r²SCAN run on BiInTa₂O₈ (P2/c) finished: E_f = -2.52 eV per atom
the study of adsorption in HSE06+D4 (starting from r²SCAN's structures) run on CaLaIr₄Ga₄ (001) surface (P4/mmm) finished: H* adsorption energy ΔE_ads (hybrid DFT, HSE06+D4) = -0.35 eV, S* adsorption energy ΔE_ads (hybrid DFT, HSE06+D4) = -1.45 eV, E_ads(H) − E_ads(S) (HSE06+D4) = 1.09 eV
the study of a defect (r²SCAN+rVV10, against HSE06's band edges) run on CdZn₄Te₄Se (Imm2), substitutional Cl on the Se site (ClSe) finished: ΔHf of the defect at EF = E_VBM + Eg/2 in its most favorable growth limit = 0.63 eV, formation energy of the defect on its preferred site (Fermi level at midgap, most favourable chemical potentials) = 0.63 eV
r²SCAN run on Sc₄AsTe₃ (201) surface (Cmmm) finished: ΔE_ads of undissociated H₂ at the r²SCAN level = -0.18 eV
r²SCAN run on Mg2BN2Br (C2/c) finished: calculated direct gap Eg^dir = 4.42 eV
r²SCAN run on sulvanite-type copper vanadium telluride finished: E_f = -0.31 eV per atom
the study of adsorption in HSE06+D4 (starting from r²SCAN's structures) run on Ta₂MnOs (110) surface (Fm3̄m) finished: H* adsorption energy ΔE_ads (hybrid DFT, HSE06+D4) = -1.15 eV
r²SCAN run on Ca₇Ta₁₂SiO₃₈ (112̄0) surface (R3) (remark: perhaps lowered by a distortion) finished: γ_surf = 0.92 J m-2